Calculated properties

## Al2PBr (P-6m2)
LDA results
volume: 24 Å^3/atom

## cubic Ba₂ZrTiO₆ (Fm-3m, No. 225), (001)-plane biaxial strain: +1%
LDA results
volume: 13 Å^3/atom